Calculated properties

compound & symmetry & functional & result \\
\hline
tetragonal ditungsten boride (W$_{2}$B) & I4/mcm, #140 & r2SCAN & bulk modulus 349 GPa \\
trigonal Li$_{7}$MgMn$_{6}$Se$_{7}$Br$_{7}$ & P3, #143 & r²SCAN+U+rVV10 & largest atomic moment 4.39 μB; magnetisation 0.00 T; lead of parallel spins over the best other order -44 meV per magnetic atom \\